compound, space group, system, method, minimum C-Al distance [angstrom]
copper dialuminide, "I4/mcm, #140", "substitutional-interstitial Ru-C pair (Ru on the Cu site), θ structure, 96-site cell, d = 2.39 Å, 2 host atoms neighbouring both, C with 4 Al neighbours", r²SCAN, 1.95